r2SCAN+rVV10 predicts that a neutral O monovacancy in β-MnO2 in P42/mnm (24-atom simulation cell, Mn-rich chemical potentials) (remark: doubtful: it includes the strain energy of another functional's geometry) has an E_f of 0.17 eV. r2SCAN meta-GGA predicts that HfTiCN in R3m has an electronic DOS in a window of about ±0.4 eV centered on the Fermi energy of 0.276 states/eV per atom. r2SCAN meta-GGA gives the (010) ordered W0.75Mo0.25 surface in Immm (8.9 Å thick) an electronic DOS in a window of about ±0.2 eV centered on the Fermi energy of 0.697 states/eV per atom. DFT (PBE) gives the (100) beta-Ga2O3 surface in C2/m (18.2 Å thick) an ionization potential (IP) of 7.04 eV. DFT-LDA gives the (100) surface of ZrMoIr2Si2 in Pmn21 (3.8 Å film) a workfunction of 4.47 eV. PBE+D3(BJ) gives a freestanding sheet of ordered BiSbSe0.5Te2.5 in Pm (1L) a cleavage energy of 0.45 J/m^2. PBE+D3(BJ) gives a sheet of Janus PtSSe in P3m1 (2 layers) (remark: doubtful) an ionization potential (IP) of 5.68 eV. DFT (PBEsol) predicts that the (010) ordered Sn0.5Ge0.5N surface in Ima2 (11.5 Å thick) has a surface energy γ of 1.20 J/m^2. DFT (PBE) gives ordered Sc0.5In0.125Al0.375N in P2/m a theoretical band gap of 0.78 eV. DFT (PBEsol) predicts that a neutral O interstitial defect in MnS in R-3m (28-site supercell) has a maximum atomic displacement in the host lattice of 0.683 Å. rVV10 gives Li substituting for Zn (site 2 of 5) in Zn5S4Se in R3m (5% Li) (remark: doubtful: the moment doesn't fit the electron count, so bands are partly filled on this k-mesh) a total magnetic moment per cell of 0.555 Bohr magnetons and a maximum spin magnetic moment on a single atom of 0.084 Bohr magnetons. DFT (PBEsol) gives the (11-20) TaAs surface in P-6m2 (10.1 Å thick) (remark: doubtful) an electronic DOS in a window of about ±0.2 eV centered on the Fermi energy of 0.345 states/eV per atom. PET-MAD-S 1.6 (machine-learned potential) predicts that Cu5Mg3 in Amm2 has a G_VRH of 37.05 GPa and a VRH Young's modulus of 96.68 GPa. MACE-MPA-0 (machine-learned potential) predicts that neutral interstitial As in CuYAs2 in P4/nmm (32 atoms per supercell, pure elements as reference) has an E_f of 2.59 eV. DFT (PBEsol) gives the (010) IrTiSi2 surface in Pmc21 (4.6 Å thick) a mean nearest-neighbour (NN) spacing of 2.423 Å, a distance between the top and bottom atomic planes of the slab of 3.904 Å and a separation of the closest pair of atoms of 2.344 Å. r2SCAN meta-GGA predicts that neutral interstitial B in CaB6 in Pm-3m (56-atom simulation cell, B-rich chemical potentials) has an E_f of 3.68 eV. rev-vdW-DF2 predicts that the (10-10) ordered In0.5Al0.5N surface in R-3m (5.4 Å thick) (remark: doubtful) has a workfunction of 4.48 eV. LAK predicts that a Sb substitutional on Si in sinoite (Si2N2O) (sublattice concentration 1/12) has a theoretical widest band gap in the vicinity of the Fermi level of 1.921 eV and a theoretical HOMO-LUMO energy gap ΔEHL of 1.348 eV. DFT (PBEsol) predicts that the (001) CrB-type CaSi surface (9.7 Å thick) has a workfunction of 3.44 eV. HSE06 hybrid DFT predicts that the (11-20) surface of ScAlN2 in R3m (8.2 Å film) has a theoretical band gap of 2.83 eV. PBE+D3(BJ) predicts that a sheet of In2SeS in P63mc (2 layers) (remark: doubtful) has an electron affinity (EA) of 4.51 eV. DFT (PBEsol) gives the (100) Mg2HgSeTe2 surface in Imm2 (9.0 Å thick) a surface energy γ of 0.29 J/m^2. DFT (PBE) predicts that Hf3Ru3BiP2 in P-6 has an average volume per atom of 16.9 Å3/atom. MACE-MPA-0 (machine-learned potential) predicts that ordered Zn0.5Cd0.5In2O4 in F-43m has an average volume per atom of 13.9 Å3/atom.